Simulation summary

[r2SCAN+rVV10] Cl-terminated Si(100)-(2×1), one Cl per dimer atom, etch step (*Si)2(*SiCl)Si• + HBr(g) → (*Si)2(*SiCl)SiBr + H(g) (the dangling bond taking Br from HBr), in-plane supercell area: 1.18 nm2 (remark: not checked against measurements): reactant adsorption energy before reaction (negative means binding) = -0.25 eV, overall reaction energy, separated reactants to separated products = 0.31 eV, reaction energy from the separated reactants to the adsorbed products, before desorption = 0.24 eV, product desorption energy = 0.08 eV
[rev-vdW-DF2//r2SCAN+rVV10] F/NH-terminated a-Si3N4 (4.3 F/nm², 4.3 NH/nm²), etch step (*N)2SiF2 + COF2(g) → (*N)SiF3 + *N(COF) (COF2 breaking the Si-N back bond; once the site has reacted with 1 HF), central Si with r(Si–F) = 1.58, 1.58 Å and r(Si–N) = 1.72, 1.74 Å before reaction, scissile bond 1.72 Å, A_cell = 1.16 nm² (remark: not checked against measurements; one patch of a glass that a learned potential made; one site of one small amorphous model; the surface is metastable, as it has a lower form): E_ads of the reactant (negative if bound) = -0.38 eV, net energy change from non-interacting reactants to product at the preferred site among those tested = -1.45 eV
[HSE06-D3(BJ)//r2SCAN+rVV10] 2×1 reconstruction of the clean Si(001) surface, reaction Ge2H6(g) → Ge2H5* + H* (dissociative adsorption; Ge2H5 goes to the Ge atom and H to the Si atom) at the two atoms of one dimer (bare Si and bare Ge), 2.36 nm² simulation cell (remark: not checked against measurements): reactant adsorption energy (negative if bound) = -0.97 eV, overall reaction energy, from the separated reactants to the product = -2.62 eV
[RPBE//r2SCAN+rVV10] Ge(100)-(2×1):H, one H per surface dimer atom, reaction Ge-H* + TiCl4 → Ge-TiCl3* + HCl (ligand exchange on a hydrogen-ended surface), 1.28 nm² simulation cell (remark: not checked against measurements): reactant adsorption energy (negative if bound) = 0.50 eV, reaction energy ΔE, separated reactants → separated products = 1.22 eV, reaction energy from separated reactants to adsorbed products, before desorption = 1.61 eV, desorption energy of the gaseous product = -0.38 eV
[rev-vdW-DF2//r2SCAN+rVV10] α-cristobalite SiO2(101) with 4.9 single silanols per nm², reaction O-H* + Si2Cl6 → O-SiCl3* + SiHCl3 (first ligand exchange; SiCl3 = trichlorosilyl), 1.63 nm² cell (remark: not checked against measurements): E_ads before reaction (negative = bound) = -0.54 eV, overall reaction energy ΔE (isolated reactants → isolated products) = -1.16 eV, energy of reaction ΔEr at the most favourable site studied (reactants and products both separated) = -1.28 eV, reaction energy from isolated reactants to adsorbed products (before desorption) = -1.46 eV, desorption energy of the gas-phase product = 0.30 eV
[r2SCAN+rVV10] fluorinated monoclinic HfO2(-111), with 18.3 F per nm², ligand transfer F* + BCl3 → Cl* + BFCl2, which hands Cl to a top Hf atom (originally bonded to 5 F and 3 O), 1.31 nm² cell (remark: not checked against measurements; the starting site has a lower form; the surface is metastable, as it has a lower form): reactant adsorption energy before reaction (negative means binding) = -0.44 eV, reaction energy from the separated reactants to the separated products, in the surface's lowest form found = -0.18 eV
[r2SCAN+rVV10] bare C54-TiSi2(001), etch step CF4(g) → CF3 (on 1 Si and 1 Ti) + F (on 1 Ti) (CF4 breaking its C-F bond), in-plane supercell area: 1.57 nm2 (remark: not checked against measurements; the surface is metastable, as it has a lower form): reactant adsorption energy before reaction (negative means binding) = -0.31 eV, reaction energy ΔEr from the isolated reactants to the product = -2.67 eV
[HSE06-D3(BJ)//r2SCAN+rVV10 with a CCSD(T) cluster correction] hydrogen-covered 4H-SiC(000-1), reaction NH3(g) + H* → NH2* + H2(g) (exchange with a surface group; the two bonds swap partners) at a surface C atom, 0.98 nm² simulation cell (remark: not checked against measurements): reactant adsorption energy (negative if bound) = -0.15 eV, reaction energy ΔE, separated reactants → separated products = 1.26 eV, reaction energy from separated reactants to adsorbed products, before desorption = 1.20 eV, desorption energy of the gaseous product = 0.06 eV